Computed values

Q: What does DFT (PBE) give for NiIn3 (space group P4/mmm) (remark: without LO-TO splitting)?
A: The highest optical phonon frequency at Γ is 141 cm-1.

Q: What does PW91 give for ordered Mg0.5Zn0.5O (space group No. 8)?
A: The m_e* is 0.26 m₀.

Q: What does DFT-LDA give for O3PbTi (space group No. 221)?
A: The hole conductivity effective mass (directional harmonic mean) is 0.406 m₀.

Q: What does DFT (PBE) give for FeGa2Se4 (space group No. 121)?
A: The formation energy is -0.45 eV per atom.

Task: estimate the PBE+D3(BJ) result for AlBNP (space group P-6m2).
Answer: theoretical density 2.449 g cm⁻³, mean nearest-neighbour distance 1.822 Å, unit-cell parameter a 3.157 Å, unit-cell parameter c 6.503 Å and mean bond length between the P site and its 3 nearest neighbours 1.822 Å

Task: estimate the r²SCAN+rVV10 result for Ge2PdPt3Si2 (space group No. 6) (-0.8% uniaxial strain along [100]).
Answer: computed VBM–CBM gap 0.00 eV

Task: estimate the DFT (r2SCAN) result for O9Pb3SnTi2 (space group No. 8).
Answer: unit-cell parameter a 9.984 Å, unit-cell parameter b 5.628 Å, unit-cell parameter c 6.944 Å, theoretical density 8.345 g cm⁻³, mean nearest-neighbour distance 2.032 Å and conventional unit cell angle β 91.27 °

Task: estimate the DFT-LDA result for B2C2CoSc3 (space group No. 44) (+1% biaxial strain in the (010) plane, other dimensions held).
Answer: density of states within about 0.2 eV of the Fermi energy 0.659 states/eV per atom

Task: estimate the GFN1-xTB (tight binding) result for ordered Si2.75Ge0.25N4 (space group No. 1) (+2% uniaxial strain along [001]).
Answer: computed VBM–CBM gap 4.06 eV

Task: estimate the DFT (PBEsol) result for Cs2Te (space group No. 225).
Answer: volume per atom 56.6 A^3/atom

Task: estimate the MACE-MPA-0 (machine-learned potential) result for MoO6Re (space group No. 128).
Answer: bulk modulus B_0 196 GPa

Task: estimate the DFT (PBEsol) result for BaPb3 (space group No. 166) (-1.5% biaxial strain in the (0001) plane) (remark: doubtful).
Answer: elastic strain energy 3.048 meV atom⁻¹

Q: What does DFT (PBEsol) give for B4N3P (space group No. 156)?
A: The formation energy is -0.73 eV per atom.

Q: What does HSE06@PBE give for a sheet of NbWReS6 (+2.4% biaxial strain in its plane)?
A: The IP is 5.79 eV.

Q: What does DFT (PBEsol) give for AlCo4Mo (space group No. 216)?
A: The density of states within about 0.2 eV of the Fermi energy is 1.350 states/eV per atom, the spin polarization ratio near the Fermi energy is -9.77 % and the maximum site-projected spin moment is 0.221 Bohr magnetons.

Task: estimate the PBE+D3(BJ) result for In4SeS3 (space group P-3m1) (P-3m1 order with 0% unlike pairs).
Answer: volume per atom 26.9 A^3/atom

In experiments on unstrained O4SnW (β, P213), the band gap is 2.7 eV (approximate).
Task: estimate the DFT (PBEsol) result for orthorhombic O4SnW (+2% biaxial strain in the (100) plane, other dimensions held).
Answer: computed E_g (direct) 1.166 eV

Q: What does DFT (r2SCAN) give for HIV (space group No. 194) (at 8 GPa)?
A: The total magnetic moment per atom is 1.00 Bohr magnetons per atom.

Q: What does DFT (r2SCAN) give for a sheet of WReS4?
A: The work function φ is 4.44 eV.

Q: What does PBE+D3(BJ) give for cubic perovskite CdF3Rb?
A: The volume per atom is 17.9 A^3/atom.

Q: What does PET-OMat-S (machine-learned potential) give for N2TaV (space group No. 156) (-3% uniaxial strain along [0001], other dimensions held)?
A: The elastic strain energy is 19.18 meV atom⁻¹ and the uniaxial normal stress (compression negative) is -19.28 GPa.

Task: estimate the DFT (r2SCAN) result for Ba3Hf2O9Sn (space group No. 65) (at 10 GPa) (remark: doubtful).
Answer: hole conductivity effective mass (directional harmonic mean) 1.155 m₀

Task: estimate the PET-OMAD-S (machine-learned potential) result for ordered Ge0.75Si0.25 (space group No. 160) (remark: without LO-TO splitting).
Answer: highest optical phonon frequency at Γ 387 cm-1

Q: What does SevenNet-l3i5 (machine-learned potential) give for ZrTi6N7 (space group C2/m) (remark: without LO-TO splitting)?
A: The highest optical phonon frequency at Γ is 604 cm-1.